{"formula": "spinel ZnAl2S4(311) slab", "xc": "r²SCAN", "surface energy per unit area [J m-2]": 0.69}
{"formula": "CsKC4Bi3Se", "sg": "Pm", "xc": "r2SCAN+rVV10", "V/N [A^3/atom]": 29.1}
{"formula": "hexagonal potassium tungsten oxide (KWO3)", "sg": "No. 194", "case": "(10-12) face", "xc": "r²SCAN", "surface energy per unit area [J m-2]": 1.08}
{"formula": "tetragonal intermetallic Lu2Pd", "sg": "No. 139", "xc": "r²SCAN", "V/N [A^3/atom]": 23.6}
{"formula": "tetragonal lithium silver aluminum arsenide (Li2AgAlAs2)", "sg": "No. 122", "xc": "r2SCAN+rVV10", "mass density [g/cm3]": 4.61, "ΔE vs. competing phases [meV atom⁻¹]": -2, "energy of cohesion [eV atom⁻¹]": 3.30}
{"formula": "Nb2WB2", "sg": "P4/mbm", "case": "(221) surface", "xc": "r²SCAN", "surface energy per unit area [J m-2]": 3.56}
{"formula": "CsZn2AlTe4", "sg": "C2221", "xc": "HSEsol", "V/N [A^3/atom]": 31.9}
{"formula": "rhombohedral ordered Sn0.75Ge0.25S2", "sg": "No. 166", "xc": "r2SCAN+rVV10", "mass density [g/cm3]": 4.21, "ΔE vs. competing phases [meV atom⁻¹]": 49, "energy of cohesion [eV atom⁻¹]": 3.70}
{"formula": "rhombohedral Ca8Ga12O25(O2)", "sg": "No. 160", "xc": "HSE", "calculated minimum direct band gap [eV]": 4.50, "calculated band gap with SOC [eV]": 4.46, "mass density [g/cm3]": 3.57, "ΔE vs. competing phases [meV atom⁻¹]": 31}
{"formula": "rhombohedral ZnBe4PoTe4", "sg": "No. 160", "case": "interstitial H atom", "xc": "r2SCAN, against HSE06's band edges", "donor energy level below the bottom of the conduction band [eV]": 1.82, "acceptor ionisation energy (EA − EV) [eV]": 0.46, "deepest defect level measured from the nearest band edge [eV]": 0.46, "H⁺ interstitial formation energy at the top of the valence band (chemical potential from H2 gas) [eV]": 1.66}
{"formula": "Y3AsSe3", "sg": "Immm", "xc": "r2SCAN+rVV10", "V/N [A^3/atom]": 27.6}
{"formula": "tetragonal bismuth nickel oxide (Bi2NiO4)", "sg": "No. 130", "xc": "HSE", "calculated minimum direct band gap [eV]": 2.47, "calculated band gap with SOC [eV]": 2.20}
{"formula": "alpha-VO(SO4)", "sg": "P4/n", "expt.": "density 3.36 g/cm³ (α, powder, X-ray density)", "xc": "r2SCAN+U+rVV10", "mass density [g/cm3]": 3.52, "ΔE vs. competing phases [meV atom⁻¹]": 11}
{"formula": "LaSn2Se2I3", "sg": "Cmcm", "xc": "HSE", "calculated band gap [eV]": 1.93}
{"formula": "tetragonal GeVO4", "sg": "No. 109", "xc": "r2SCAN+U", "net spin moment [Bohr magnetons per atom]": 0.00}
{"formula": "hexagonal hafnium germanide (Hf5Ge3)", "sg": "No. 193", "case": "(10-10) face", "xc": "r²SCAN", "surface energy per unit area [J m-2]": 1.90}
{"formula": "tetragonal intermetallic Rh2TlAl", "sg": "No. 123", "xc": "r²SCAN", "bulk modulus [GPa]": 163}
{"formula": "triclinic Y7MoSi8O28", "sg": "No. 1", "xc": "r²SCAN", "bulk modulus [GPa]": 118}
{"formula": "trigonal cesium gold iodide (Cs3AuI2)", "sg": "No. 164", "xc": "r2SCAN, without spin-orbit coupling, averaged at 300 K, over all directions", "average hole effective mass [m₀]": 3.21}
{"formula": "tetragonal ordered Mg0.8Cd0.2S(001) slab", "sg": "No. 87", "case": "atoms: as cut", "xc": "DD-RSH-CAM, as a correction to r2SCAN", "ionisation energy (DD-RSH-CAM) [eV]": 5.59, "depth of the DD-RSH-CAM conduction band minimum below the vacuum level [eV]": 1.94}
{"formula": "orthorhombic MgZnSiO4", "sg": "No. 74", "case": "interstitial H atom", "xc": "r²SCAN", "remark": "in a cell of 28 atoms, may include the filling of a band", "binding energy Eb of one inserted H atom [eV]": -3.14}
{"formula": "orthorhombic dysprosium oxide (Dy2O3)", "sg": "No. 60", "expt.": "Dy2O3 (phase not stated): electronic permittivity 3.42 (optical-region permittivity, evaporated thin film, amorphous or polycrystalline)", "xc": "r²SCAN", "electronic contribution to the dielectric constant from r2SCAN": 4.05}
{"formula": "monoclinic ScSbO4", "sg": "No. 13", "xc": "r2SCAN+rVV10", "average electron effective mass [m₀]": 0.58}
{"formula": "monoclinic Rb3GdMgHfO6", "sg": "No. 5", "xc": "an estimate of Ce³⁺'s light (r2SCAN+U ΔSCF and a learned potential's force constants)", "estimated Ce³⁺ Stokes shift [eV]": 0.32, "estimated FWHM of each of the two Ce³⁺ emission bands at 300 K [meV]": 245}